- amorphous InGaZnO4 of low density (5.53 g/cm³), In atom (bonded to 5 O; 3.27 Å from the defect) at an O vacancy (charge +2; the missing O was bonded to 2 In and 1 Ga; nearest metals In at 2.4 Å, In at 2.5 Å, Ga at 2.9 Å, Ga at 3.0 Å and Zn at 3.1 Å): r²SCAN (remark: such values missed their lab check, which had only other elements; a learned potential made the glass) quadrupole coupling C_Q of ¹¹⁵In -78 MHz, field-gradient asymmetry η 0.20